formula & space group & method & result \\
\hline
Ti$_6$Ta$_2$Mo & No. 147 & r²SCAN & V$_{zz}$ at the Ti nucleus 2.44 ×10²¹ V/m²; quadrupole asymmetry parameter for titanium 0.76; Ti NQCC (absolute value) 14.6 MHz; highest-frequency Ti NQR line 2.93 MHz; V$_{zz}$ at the Ta nucleus -12.0 ×10²¹ V/m²; quadrupole asymmetry parameter for tantalum 0.00 \\
SrHf(BO$_3$)$_2$ & No. 148 & r²SCAN & V$_{zz}$ at the Sr nucleus -1.93 ×10²¹ V/m²; quadrupole asymmetry parameter for strontium 0.00; Sr NQCC (absolute value) 14.2 MHz; highest-frequency Sr NQR line 2.37 MHz; V$_{zz}$ at the Hf nucleus -4.34 ×10²¹ V/m²; quadrupole asymmetry parameter for hafnium 0.00 \\
La$_2$PtSi & No. 11 & r²SCAN & V$_{zz}$ at the Si nucleus -1.72 ×10²¹ V/m²; quadrupole asymmetry parameter for silicon 0.91 \\
CuRhTeO6 & C2/c & r²SCAN+U & V$_{zz}$ at the Te nucleus 6.56 ×10²¹ V/m²; quadrupole asymmetry parameter for tellurium 0.60 \\
NaMg$_2$CoH$_8$ & No. 164 & r²SCAN & V$_{zz}$ at the Na nucleus 0.77 ×10²¹ V/m²; quadrupole asymmetry parameter for sodium 0.00; Na NQCC (absolute value) 1.92 MHz; highest-frequency Na NQR line 0.962 MHz; V$_{zz}$ at the Mg nucleus -1.85 ×10²¹ V/m²; quadrupole asymmetry parameter for magnesium 0.00 \\
Y$_2$Cu$_7$Ga$_3$ & No. 10 & r²SCAN & V$_{zz}$ at the Y nucleus 5.04 ×10²¹ V/m²; quadrupole asymmetry parameter for yttrium 0.27 \\
C15H8F5NO3 & P21 & r²SCAN+rVV10 & V$_{zz}$ at the N nucleus -11.9 ×10²¹ V/m²; quadrupole asymmetry parameter for nitrogen 0.96; N NQCC (absolute value) 5.86 MHz; highest-frequency N NQR line 5.80 MHz \\
C14H24Ag2F4O4S4 & P-1 & r²SCAN+rVV10 & V$_{zz}$ at the Ag nucleus 16.6 ×10²¹ V/m²; quadrupole asymmetry parameter for silver 0.51 \\
K$_2$SO$_3$ (potassium sulfite) & No. 164 & r²SCAN & V$_{zz}$ at the S nucleus -19.0 ×10²¹ V/m²; quadrupole asymmetry parameter for sulfur 0.00; S NQCC (absolute value) 31.9 MHz; highest-frequency S NQR line 15.9 MHz; V$_{zz}$ at the O nucleus 11.9 ×10²¹ V/m²; quadrupole asymmetry parameter for oxygen 0.08 \\
Ca$_2$Cu$_2$As$_3$ & No. 63 & r²SCAN & V$_{zz}$ at the Cu nucleus -2.73 ×10²¹ V/m²; quadrupole asymmetry parameter for copper 0.77; Cu NQCC (absolute value) 14.5 MHz; highest-frequency Cu NQR line 7.94 MHz \\
RhHf2N2 & I4/mmm & r²SCAN & V$_{zz}$ at the Rh nucleus 7.24 ×10²¹ V/m²; quadrupole asymmetry parameter for rhodium 0.00; V$_{zz}$ at the Hf nucleus 8.58 ×10²¹ V/m²; quadrupole asymmetry parameter for hafnium 0.00; Hf NQCC (absolute value) 699 MHz; highest-frequency Hf NQR line 150 MHz \\
Rb$_2$BiSbO$_4$ & No. 5 & r²SCAN & V$_{zz}$ at the Bi nucleus -63.9 ×10²¹ V/m²; quadrupole asymmetry parameter for bismuth 0.90; Bi NQCC (absolute value) 652 MHz; highest-frequency Bi NQR line 101 MHz; V$_{zz}$ at the Sb nucleus -41.0 ×10²¹ V/m²; quadrupole asymmetry parameter for antimony 0.61 \\
Mn2Co4Ga2C & I4/mmm & r²SCAN & V$_{zz}$ at the Mn nucleus -6.63 ×10²¹ V/m²; quadrupole asymmetry parameter for manganese 0.00; Mn NQCC (absolute value) 52.9 MHz; highest-frequency Mn NQR line 15.9 MHz; V$_{zz}$ at the Co nucleus 3.47 ×10²¹ V/m²; quadrupole asymmetry parameter for cobalt 0.66 \\
Ba$_6$As$_2$PO & No. 14 & r²SCAN+rVV10 & V$_{zz}$ at the As nucleus -3.14 ×10²¹ V/m²; quadrupole asymmetry parameter for arsenic 0.77; As NQCC (absolute value) 23.6 MHz; highest-frequency As NQR line 12.9 MHz; V$_{zz}$ at the P nucleus 2.05 ×10²¹ V/m²; quadrupole asymmetry parameter for phosphorus 0.49 \\
CrRh4CuGa2 & P4/mmm & r²SCAN & V$_{zz}$ at the Cu nucleus 0.17 ×10²¹ V/m²; quadrupole asymmetry parameter for copper 0.12; Cu NQCC (absolute value) 0.910 MHz; highest-frequency Cu NQR line 0.456 MHz \\
TiIr$_6$Zn$_5$ & No. 71 & r²SCAN & V$_{zz}$ at the Ti nucleus 0.41 ×10²¹ V/m²; quadrupole asymmetry parameter for titanium 0.38; Ti NQCC (absolute value) 2.46 MHz; highest-frequency Ti NQR line 0.520 MHz \\